GeNa2S4Zn (I-4, #82)
functional: r2SCAN meta-GGA
clamped-ion permittivity ε_∞ computed with the r2SCAN functional: 4.33

BiIn3S6 (P2_1/m, #11)
functional: HSE06 hybrid DFT
calculated minimum vertical gap between the valence and conduction bands: 2.38 eV
calculated SOC-corrected band gap: 1.97 eV

B2NbNi2 (Pmmn, #59)
functional: r2SCAN meta-GGA
crystal density: 7.63 g/cm^3
signed distance to the hull of all other phases (positive above): 227 meV/atom
atomisation energy per atom: 5.96 eV atom⁻¹
D(E_F): 0.47 per eV per atom

Cd4Cl6O13Te6 (P-1, #2), zinc in an interstitial position
functional: the study of a defect in DD-RSH-CAM (with r²SCAN+rVV10's lattice and size correction)
DD-RSH-CAM donor transition level below the conduction band minimum: 2.30 eV
min(E_T − E_V, E_C − E_T) for the deepest defect level in DD-RSH-CAM: 2.30 eV

NiGe64 (R-3m)
functional: r2SCAN meta-GGA
magnetic moment: 0.00 Bohr magnetons per atom

MnO4Se5Th4 (I4/mmm, #139)
functional: r2SCAN meta-GGA
atomic volume: 19.9 A^3/atom

B4BaPt6 (P-3m1, #164)
functional: r2SCAN meta-GGA
bulk modulus: 178 GPa

LiNiScSn (F-43m, #216)
functional: r2SCAN meta-GGA
bulk modulus: 99 GPa

BSc3Sn (Pm-3m, #221)
functional: r²SCAN+rVV10
γ (most stable face and termination): 1.18 J/m²
WF of the most easily formed facet in its most stable termination: 3.84 eV

(0 1 1)-oriented Nb3Ti5 surface (Pmm2, #25), slab: large
functional: r2SCAN meta-GGA
r²SCAN ΔE_ads(Cl): -2.87 eV

(3 1 1)-oriented Mn15Ni16Ru surface (Fm-3m, #225)
functional: r2SCAN meta-GGA
surface formation energy: 2.25 J/m²

HfHg7As16 (P1)
functional: HSE06 hybrid DFT
calculated energy gap: 0.00 eV

Co6Dy3Sn5 (Immm, #71)
functional: r²SCAN+rVV10
formation energy from the elements: -0.37 eV atom⁻¹

(1 0 0)-oriented N5Rb3W2 surface (I4_1, #80)
functional: r2SCAN meta-GGA
remark: may be polar
surface formation energy: 0.85 J/m²

Ca2Ge7O16 (P-4b2, #117), germanium self-interstitial
functional: r²SCAN, against HSE06's band edges
donor level below the CBM: 1.38 eV
ionization energy of the deepest defect level, measured from the nearer band edge: 1.89 eV

discandium carbide (P-3m1, #164)
functional: r²SCAN+D4
bulk modulus: 84 GPa